| Compound | Symmetry | System | Functional | Result |
|---|---|---|---|---|
| TcIr | #187 | iridium-193 Mössbauer spectra | r2SCAN | iridium quadrupole splitting Δ -1.14 mm/s; electric field gradient (EFG) V_zz at iridium nuclei -7.40 ×10²¹ V/m²; EFG asymmetry parameter η at the Ir site 0.00 |
| NiAuS2 | #194 | - | r2SCAN + spin-orbit coupling | magneto-crystalline anisotropy energy density K_MCA -0.57 MJ/m³; magnetocrystalline anisotropy (MCA) -0.25 meV per magnetic atom |
| CoNi4Pt3 | #12 | - | r2SCAN + spin-orbit coupling | magneto-crystalline anisotropy energy density K_MCA 2.60 MJ/m³; magnetocrystalline anisotropy (MCA) 0.33 meV per magnetic atom; anisotropy field 9.4 T; dimensionless magnetic hardness (κ) 2.60; theoretical limit of the magnetic energy product (BH)_max 96 kJ/m³ |
| Ba5P2O2 | Ima2 | - | HSE06 + spin-orbit coupling | S (undoped, τ ∝ 1/DOS, 900 K) -1002 uV/K |
| Ge3Si13 | #1 | - | HSE06 + spin-orbit coupling | undoped Seebeck coefficient at 900 K -23 uV/K |
| NiRh5Ga4 | P4/mmm | - | r2SCAN + spin-orbit coupling | magneto-crystalline anisotropy energy density K_MCA 0.057 MJ/m³; magnetocrystalline anisotropy (MCA) 0.047 meV per magnetic atom |
| ScTaPt4 | C2/m | - | r2SCAN | electric field gradient (EFG) V_zz at tantalum nuclei -6.66 ×10²¹ V/m²; EFG asymmetry parameter η at the Ta site 0.15 |
| LaIrSi | #198 | - | r2SCAN | magnitude of the Ir quadrupole coupling constant 737 MHz; max. NQR freq. (Ir) 369 MHz |